Simulation summary

Within HSE06 hybrid DFT, Zr adatom on free-standing monolayer h-BN (remark: the electrons may not be bound; such values missed their lab check) is found to have a (-/0) CTL above the VBM of 5.51 eV and a Fermi-level position of the 0/-1 charge-state transition, with the vacuum level as zero of -1.05 eV. Within DD-r2SCAN, a Te-on-O substitution in alpha-aluminum oxide (total spin moment of 1 μB in the -1 charge state and 0 μB in the -2 charge state) (remark: one charge is never the lowest (negative U)) is found to have a (2-/-) CTL above the VBM of 9.01 eV and a (2-/-) CTL below the CBM of 1.13 eV. Within r2SCAN meta-GGA, a pair made of an Al-on-Si substitution and an Al-on-Si substitution in 3C-silicon carbide (lowest-energy configuration for each charge state) (remark: the pair may not be bound; not checked against measurements) is found to have a (2-/-) CTL above the VBM of 0.65 eV, a shift per unit pressure of the (-1/-2) defect level measured from the valence band edge, E_T − E_V of 3 meV/GPa and a rate of change with pressure of E_C − E_T for the (-1/-2) level of -6 meV/GPa. Within HSE06 hybrid DFT, a vanadium-on-Nb substitution in ferroelectric LN (#161) (remark: less sure for a partly filled d or f shell; the host's gap is unsure; this method missed its lab check) is found to have a (-/0) CTL above the VBM of 3.18 eV, a (-/0) CTL below the CBM of 1.95 eV, a (2-/-) CTL above the VBM of 3.49 eV, a (2-/-) CTL below the CBM of 1.64 eV, a (3-/2-) CTL above the VBM of 4.63 eV and a (3-/2-) CTL below the CBM of 0.50 eV.